First-principles data

## aqueous Si–Si hydrolysis of the silicon model cluster Si(OH)3–SiH3, in pure water, 6 extra waters treated explicitly, associative pathway other than the most favorable one found
LC-ωPBE-D3(BJ)/SMD//B3LYP-D4 results
remark: this method missed its lab check
ΔG‡(25 °C, largest rise from reactants or any earlier minimum): 103.0 kJ/mol

## the aqueous cleavage of the Si-N bond of Si(NH2)3-N(SiH3)2 (a cluster model of silicon nitride) by water (helped by H3PO4), 3 further explicit waters, etchant at 1 mol/L, associative path
ωB97M-V/C-PCM//B3LYP-D4 results
remark: this method missed its lab check; probably overstates the barrier, as another protonated group would leave first; ωB97M-V's Si-N barriers are far below those from measured etch rates
maximum Gibbs energy rise from the reactants or any on- or off-path minimum to a later transition state at 25 °C: 103.8 kJ/mol
log₁₀(k_TST/s⁻¹) per bond (25 °C, [etchant] = 1 M): -5.4

## H3O⁺-assisted hydrolysis of Si(OH)2F–OSiH3 (a cluster mimicking SiO2) at the Si–O bond in water, no further explicit waters, etchant at 1 mol/L, associative path
DLPNO-CCSD(T)/CBS//B3LYP-D4 plus ωB97M-V/SMD solvation results
remark: this method missed its lab check; with so few waters the separated reactants lie too high, so the etchant seems too reactive
ΔG‡(25 °C, largest rise from reactants or any earlier minimum): 87.0 kJ/mol
log₁₀(k_TST/s⁻¹) per bond (25 °C, [etchant] = 1 M): -2.4

## Si–C bond cleavage in the SiC or SiCO cluster model Si(OH)3-CH2CH2SiH3 by HF2⁻ in aqueous solution, adduct-free direct pathway, 1 M etchant, 3 added explicit waters
ωB97M-V/C-PCM//B3LYP-D4 results
remark: this method missed its lab check
ΔG‡(25 °C, largest rise from reactants or any earlier minimum): 165.2 kJ/mol
log₁₀(k_TST/s⁻¹) per bond (25 °C, [etchant] = 1 M): -16.1

## aqueous cleavage of the Si-O bond of Si(CH3)3-OSi(OH)3 (a cluster model of a silylated oxide or low-k film) by two HF, extra explicit H2O: 3, etchant: 1 mol/L, preassociated, pathway: direct, no adduct
ωB97M-V/SMD//B3LYP-D4 results
remark: this method missed its lab check
ΔG‡(25 °C, largest rise from reactants or any earlier minimum): 90.9 kJ/mol
log10 k (Eyring, per bond, k in s⁻¹, 25 °C, 1 M preassociated etchant): -3.1

## NH3-mediated Ge–O bond scission in the GeO2 model cluster Ge(OH)3-OGe(OH)3 in water, 3 extra explicit H2O, [etchant] = 1 M, associative alternative to the lowest pathway found
ωB97M-V/C-PCM//B3LYP-D4 results
remark: this method missed its lab check
ΔG‡(25 °C, largest rise from reactants or any earlier minimum): 81.7 kJ/mol

## the aqueous cleavage of the Y-O bond of Y(OH)F(H2O)-OY(OH)2(H2O) (a cluster model of Y2O3) by F⁻, 3 further explicit waters, etchant at 1 mol/L, an alternative to the lowest path found, a path on which the metal first binds the new group
ωB97M-V/C-PCM//B3LYP-D4 results
remark: this method missed its lab check; the metal has fewer neighbors than in many solids, so may react far more easily than its film; the metal may hold too few waters; ωB97M-V's barriers on metals are below measured ones; forms with a further bridge, which can be much lower, were left out
ΔG‡(25 °C, largest rise from reactants or any earlier minimum): 64.0 kJ/mol

## reaction of the HF2⁻ anion with Si(NH2)3–N(CH3)SiH3 (model compound for SiCN) that cleaves the Si–N linkage in water, 3 extra explicit H2O, [etchant] = 1 M, associative pathway
PBE0-D3(BJ)/SMD//B3LYP-D4 results
remark: this method missed its lab check; probably overstates the barrier, as another protonated group would leave first; ωB97M-V's Si-N barriers are far below those from measured etch rates
ΔG‡(25 °C, largest rise from reactants or any earlier minimum): 59.5 kJ/mol
log₁₀(k_TST/s⁻¹) per bond (25 °C, [etchant] = 1 M): 2.4